Calculations on a-Ga25Ag5Te70 with r2SCAN with HSE06's shift (remark: a learned potential made the glass) yield a refractive index at 1550 nm of 4.165. Calculations on a-Ge7Si12Se68S13 with r2SCAN with HSE06's shift (remark: a learned potential made the glass) yield a refractive index at 1550 nm of 2.288. With r2SCAN with HSE06's shift, we obtain for amorphous Sb19Ge12Te69 (remark: a learned potential made the glass) a refractive index at 1550 nm of 4.834. With r2SCAN with HSE06's shift, we obtain for amorphous Ge26Te39Se35 (remark: a learned potential made the glass) a refractive index at 1550 nm of 3.251. Calculations on a-In18Ge31Te10S41 with r2SCAN with HSE06's shift (remark: a learned potential made the glass) yield a refractive index at 1550 nm of 3.698. With r2SCAN with HSE06's shift, we obtain for a-Ga26S74 (remark: a learned potential made the glass) a refractive index at 1550 nm of 2.188. Calculations on a-Sn9Sb23Te68 with r2SCAN with HSE06's shift (remark: a learned potential made the glass) yield a refractive index at 1550 nm of 5.062. With r2SCAN with HSE06's shift, we obtain for a-In6Se94 (remark: a learned potential made the glass) a refractive index at 1550 nm of 2.732.